Simulation summary

MACE-MPA-0 (machine-learned potential) gives K₃PCl₆ (Fm3̄m) a wavenumber of the lowest-lying optical phonon at the Brillouin zone centre (negative if imaginary) of -62.85 cm⁻¹.